According to EAM (force field), NiCoFe in #107 has a G_VRH of 56.44 GPa, a Hill-averaged Young's modulus of 151.0 GPa, a C11 of 264.9 GPa, a C12 of 60.51 GPa, a C13 of 143.2 GPa and a C33 of 174.1 GPa. Measurements on NiCoFe (fcc, Fm-3m) find a shear modulus of 62.1 GPa and a Young's modulus of 162.3 GPa (tensile test).
At the DFT-LDA level, Ge3Si in #187 (remark: doubtful: the gap is so narrow that the bands may be crossed or inverted) shows a calculated band gap of 0.06 eV.
At the PET-OMat-S (machine-learned potential) level, TaNbSi4 in #22 shows a ΔEf of -0.51 eV atom⁻¹.
At the DFT (PBE) level, ScGa2AlO6 in Cm (+0.75% biaxial strain in the (100) plane) shows an a-axis lattice constant of 11.31 Å, a lattice parameter b of 3.084 Å, a unit cell dimension c of 6.502 Å, a mass density of 4.698 g/cm3, an avg. NN distance rNN of 1.904 Å and a shortest Ga–neighbor distance in the first coordination shell of 1.839 Å.
According to HSE06@PBE, AlGa2InSe6 in #8 has a calculated direct band gap of 1.253 eV.
According to DFT (PBEsol), Ru2PtNi in P4/mmm (-2.4% uniaxial strain along [100]) has a N(E) within ~0.2 eV of EF of 1.698 states/eV per atom, an average band velocity magnitude at EF of 2.945 10⁵ m/s, an E_strain of 7.487 meV atom⁻¹ and a uniaxial tensile stress (negative in compression) of -7.154 GPa.
According to PBE+D3(BJ), Cd2GeZnS4 in #38 (at 6 GPa) has an a-axis lattice constant of 5.196 Å, a lattice parameter b of 7.375 Å, a unit cell dimension c of 7.409 Å, a mass density of 5.744 g/cm3, an avg. NN distance rNN of 2.545 Å and an avg. 1NN shell distance (S site) of 2.580 Å.
According to DFT (PBEsol), ZnMgO2 in #156 (remark: without LO-TO splitting) has a highest phonon wavenumber at q = 0 (without LO–TO splitting) of 532 cm^-1.
At the EAM (force field) level, FeNi in #221 (remark: doubtful: the cell is unstable against strain in DFT) shows a B0 of 130 GPa.
At the PET-OMat-S (machine-learned potential) level, Mn2SSe in C222 (remark: doubtful) shows a cell volume per atom of 24.3 Å³/atom.
According to r2SCAN meta-GGA, Sn2CuAu in #58 has a maximum distance from Cu to its first-shell neighbors of 2.880 Å.
According to rVV10+U, HfWO4 in #113 has a N(E) within ~0.4 eV of EF of 0.379 states/eV per atom.
At the HSE06@PBE level, BaSrZr2O6 in Amm2 shows a calculated direct band gap of 5.492 eV.
At the DFT (PBEsol) level, Sn2RbAsBr2 in #187 shows a cell volume per atom of 31.0 Å³/atom.
According to DFT (PBE), Al2CuNi in #160 (on the lattice of NiAgAl2) has an avg. NN distance rNN of 2.574 Å and a ⟨d⟩ from the Cu site to its 12 NNs of 2.756 Å.
At the DFT (PBEsol) level, Zn5MgSe3Te3 in #156 (on the lattice of CdZn5Se3Te3) shows a B0 of 51 GPa.
According to AM05, beta-tin telluride has a longitudinal acoustic velocity (polycrystalline average) of 3.683 km s⁻¹, a polycrystalline transverse sound velocity of 2.192 km s⁻¹ and a θD^el of 227.8 K. As measured, it has a longitudinal speed of sound of 3250 m/s (ultrasonic pulse echo), a transverse speed of sound of 1.75 km/s (ultrasonic pulse echo) and a Debye temperature of 132 K (cubic).
According to HSE06 hybrid DFT, Ga4P2AsSb in P-42m has a calculated band gap of 0.80 eV.
At the r2SCAN+rVV10 level, Sc3GaO6 in #146 (+2% biaxial strain in the (0001) plane, other dimensions held) shows a me* of 1.89 m0.
According to DFT (PBE), Au2K2GeSe4 in #70 (on the lattice of K2Ag2GeSe4) has an avg. NN distance rNN of 2.643 Å and a ⟨d⟩ from the Au site to its 2 NNs of 2.478 Å.
At the r2SCAN meta-GGA level, Sr2TiFeO6 in Fm-3m (+3% uniaxial strain along [110], other dimensions held) shows an avg. NN distance rNN of 2.081 Å, a shortest O–neighbor distance in the first coordination shell of 1.880 Å and a maximum distance from O to its first-shell neighbors of 1.963 Å.
At the PET-MAD-S 1.6 (machine-learned potential) level, Nb4TaZrN6 in #156 (remark: without LO-TO splitting) shows a highest phonon wavenumber at q = 0 (without LO–TO splitting) of 679 cm^-1.
According to r2SCAN meta-GGA, a nanosheet of PbTiSe2Te2 has a N(E) within ~0.2 eV of EF of 0.497 states/eV per atom.
At the DFT (PBEsol) level, BaPbTi2O6 in P4/mmm shows a cell volume per atom of 12.4 Å³/atom.